First-principles data

Task: estimate the PET-MAD-S 1.6+D3(BJ) (machine-learned potential) result for Br₅CaITh [P1, triclinic].
Answer: ΔE_f -2.20 eV atom⁻¹

Q: What does RPA@r2SCAN give for AlKSi [P-6m2, hexagonal]?
A: The ΔE_f is -0.11 eV atom⁻¹.

Task: estimate the PBEsol result for Nb2Ge [P-62m].
Answer: ΔE_f -0.40 eV atom⁻¹

Q: What does r²SCAN give for ordered Mg₁.₇₅Zn₀.₂₅Si [P-43m, cubic]?
A: The ΔE_f is -0.15 eV atom⁻¹.

Q: What does TPSS give for Ge₂LuSc [Amm2, orthorhombic]?
A: The ΔE_f is -0.92 eV atom⁻¹.

Q: What does r²SCAN give for AsCuMgPY [Cm, monoclinic]?
A: The ΔE_f is -1.03 eV atom⁻¹.

Q: What does r²SCAN give for Ge₄Pt₃Si [R3m, rhombohedral]?
A: The ΔE_f is -0.06 eV atom⁻¹.

Q: What does r²SCAN give for Mo3Rh2Pt [P-6m2]?
A: The ΔE_f is -0.11 eV atom⁻¹.

Task: estimate the vdW-DF2 result for Mg6ZrO8 [Fm-3m].
Answer: ΔE_f -3.16 eV atom⁻¹

Q: What does r²SCAN give for AlIn₂Pd₉ [Immm, orthorhombic]?
A: The ΔE_f is -0.54 eV atom⁻¹.

Task: estimate the r²SCAN result for InK₂LiSeTe [I2₁2₁2₁, orthorhombic].
Answer: ΔE_f -0.93 eV atom⁻¹

Task: estimate the SOGGA result for Br₆PtRa [R-3m, rhombohedral].
Answer: ΔE_f -1.13 eV atom⁻¹

Q: What does PBEsol give for ordered Y₃CuAl₀.₅In₁.₅ [I4mm, tetragonal]?
A: The ΔE_f is -0.42 eV atom⁻¹.

Task: estimate the PBEsol result for AgInSe [Cmcm].
Answer: ΔE_f -0.03 eV atom⁻¹

Task: estimate the r2SCAN+rVV10 result for CoCu₂La [R3m, rhombohedral].
Answer: ΔE_f 0.04 eV atom⁻¹

Q: What does LDA give for ordered Na₀.₅Li₀.₅CuS [Imm2, orthorhombic] (remark: doubtful: it includes the strain energy of another functional's geometry)?
A: The ΔE_f is -0.74 eV atom⁻¹.

Task: estimate the SevenNet-l3i5 (machine-learned potential) result for BaTa2O6 [P-31m].
Answer: ΔE_f -3.02 eV atom⁻¹

Task: estimate the r2SCAN+rVV10 result for La2Co2GeSi [P4mm].
Answer: ΔE_f -0.62 eV atom⁻¹

Task: estimate the PET-MAD-S 1.6 (machine-learned potential) result for LaZn4Pd [F-43m].
Answer: ΔE_f -0.37 eV atom⁻¹

Q: What does SevenNet-l3i5 (machine-learned potential) give for ordered Zn₀.₅Hg₀.₅Se₀.₅Te₀.₅ [Cm, monoclinic]?
A: The ΔE_f is -0.34 eV atom⁻¹.

Q: What does r²SCAN give for CdZn3O4 [R-3m]?
A: The ΔE_f is -1.43 eV atom⁻¹.

Q: What does HSE06 give for Ba₃Cu₆MgZn₂ [C2/m, monoclinic] (remark: doubtful: it includes the strain energy of another functional's geometry)?
A: The ΔE_f is -0.10 eV atom⁻¹.

Task: estimate the OFR2 result for Cs2Cd2OSe2 [C2/m].
Answer: ΔE_f -1.11 eV atom⁻¹

Task: estimate the rev-vdW-DF2 result for ordered Mg₀.₅Hg₀.₂₅Zn₀.₂₅Te [P3m1, trigonal] (remark: doubtful: it includes the strain energy of another functional's geometry).
Answer: ΔE_f -0.53 eV atom⁻¹

Q: What does r²SCAN give for AuSc₂Zr₂ [I4/mmm, tetragonal]?
A: The ΔE_f is -0.33 eV atom⁻¹.

Q: What does RPA@r2SCAN give for ordered RbIBr₀.₅Cl₁.₅ [R3m, rhombohedral]?
A: The ΔE_f is -1.28 eV atom⁻¹.

Q: What does PET-MAD-S 1.6 (machine-learned potential) give for AsCLa₃ [Pm-3m, cubic]?
A: The ΔE_f is -0.62 eV atom⁻¹.

Q: What does LDA give for Sn2Be2SSe3 [P3m1] (remark: doubtful: it includes the strain energy of another functional's geometry)?
A: The ΔE_f is -0.45 eV atom⁻¹.

Q: What does r2SCAN+D3(BJ) give for Ag2Ga2SSe3 [R3m]?
A: The ΔE_f is -0.07 eV atom⁻¹.

Task: estimate the HSE06 result for Li₃Ni [P4/mmm, tetragonal] (remark: doubtful: it relaxed to a cell whose proportions differ from the given one's by over 8%).
Answer: ΔE_f 0.08 eV atom⁻¹

Task: estimate the LDA result for Al₂CuIr [Cmme, orthorhombic].
Answer: ΔE_f -0.67 eV atom⁻¹

Q: What does r2SCAN+rVV10 give for AlCu₃Ni₂ [P6/mmm, hexagonal]?
A: The ΔE_f is 0.03 eV atom⁻¹.